DFT results

DFT (r2SCAN) predicts that Ba2NiPdN (P4/mmm, No. 123) has a shear modulus of 29.3 GPa, a Young's modulus of 76.5 GPa, a Poisson ratio of 0.30, a density of 6.56 g/cm³, a hydrostatic bulk modulus of 62.7 GPa and a universal anisotropy index of 2.2.

DFT (r2SCAN) gives CePtGa (Pnma, No. 62) a shear modulus of 27.9 GPa, a Young's modulus of 76.7 GPa, a Poisson ratio of 0.37, a density of 10.8 g/cm³, a hydrostatic bulk modulus of 99.1 GPa and a universal anisotropy index of 0.69.

r2SCAN+U gives Ba2Fe3HP6O22 (P-1) a shear modulus of 40.9 GPa, a Young's modulus of 104 GPa, a Poisson ratio of 0.27, a density of 3.74 g/cm³, a hydrostatic bulk modulus of 69.5 GPa and a universal anisotropy index of 0.93.

DFT (r2SCAN) gives HfTa3B4 (Pmm2) a shear modulus of 212 GPa, a Young's modulus of 504 GPa, a Poisson ratio of 0.19, a density of 13.7 g/cm³, a hydrostatic bulk modulus of 271 GPa and a universal anisotropy index of 0.13.

DFT (r2SCAN) gives Zr3Zn2Al4 (C2/m, No. 12) a shear modulus of 86.3 GPa, a Young's modulus of 208 GPa, a Poisson ratio of 0.20, a density of 5.37 g/cm³, a hydrostatic bulk modulus of 116 GPa and a universal anisotropy index of 0.26.

DFT (r2SCAN) predicts that TiV2Sn (P4_2/mmc, No. 131) has a shear modulus of 57.6 GPa, a Young's modulus of 148 GPa, a Poisson ratio of 0.28, a density of 6.65 g/cm³, a hydrostatic bulk modulus of 113 GPa and a universal anisotropy index of 0.33.

DFT (r2SCAN) predicts that BaPt(AsO4)2 (P-3, No. 147) has a shear modulus of 36.0 GPa, a Young's modulus of 89.4 GPa, a Poisson ratio of 0.24, a density of 6.02 g/cm³, a hydrostatic bulk modulus of 56.2 GPa and a universal anisotropy index of 0.54.

r2SCAN+rVV10 predicts that SiAsSe (Pnna, No. 52) has a shear modulus of 19.5 GPa, a Young's modulus of 47.9 GPa, a Poisson ratio of 0.23, a density of 4.10 g/cm³, a hydrostatic bulk modulus of 23.3 GPa and a universal anisotropy index of 3.6.

DFT (r2SCAN) gives AgNbSe2 (P6_3/mmc, No. 194) a shear modulus of 26.2 GPa, a Young's modulus of 70.8 GPa, a Poisson ratio of 0.35, a density of 6.83 g/cm³, a hydrostatic bulk modulus of 74.6 GPa and a universal anisotropy index of 7.9.

r2SCAN+rVV10 gives C5H6S4 (C2/c) a shear modulus of 4.5 GPa, a Young's modulus of 11.8 GPa, a Poisson ratio of 0.32, a density of 1.67 g/cm³, a hydrostatic bulk modulus of 10.7 GPa and a universal anisotropy index of 4.0.

DFT (r2SCAN) gives La2Ga6Sn (P-3m1, No. 164) a shear modulus of 36.4 GPa, a Young's modulus of 92.8 GPa, a Poisson ratio of 0.27, a density of 6.96 g/cm³, a hydrostatic bulk modulus of 68.1 GPa and a universal anisotropy index of 0.45.

DFT (r2SCAN) gives Ca2Pd2Si (Fdd2, No. 43) a shear modulus of 28.0 GPa, a Young's modulus of 73.9 GPa, a Poisson ratio of 0.32, a density of 5.08 g/cm³, a hydrostatic bulk modulus of 68.7 GPa and a universal anisotropy index of 0.30.

DFT (r2SCAN) predicts that TlPt2Se3 (P-3m1, No. 164) has a shear modulus of 18.7 GPa, a Young's modulus of 46.9 GPa, a Poisson ratio of 0.25, a density of 9.51 g/cm³, a hydrostatic bulk modulus of 22.6 GPa and a universal anisotropy index of 3.5.

DFT (r2SCAN) predicts that Hf3Ni2Cu3 (P-62m, No. 189) has a shear modulus of 53.6 GPa, a Young's modulus of 143 GPa, a Poisson ratio of 0.34, a density of 11.4 g/cm³, a hydrostatic bulk modulus of 147 GPa and a universal anisotropy index of 0.13.

DFT (r2SCAN) predicts that Fe5NiAl6 (Cmmm) has a shear modulus of 70.7 GPa, a Young's modulus of 181 GPa, a Poisson ratio of 0.28, a density of 5.50 g/cm³, a hydrostatic bulk modulus of 137 GPa and a universal anisotropy index of 1.7.

DFT (r2SCAN) gives Hf3Au2Al (Fd-3m, No. 227) a shear modulus of 51.3 GPa, a Young's modulus of 137 GPa, a Poisson ratio of 0.34, a density of 13.9 g/cm³, a hydrostatic bulk modulus of 143 GPa and a universal anisotropy index of 0.13.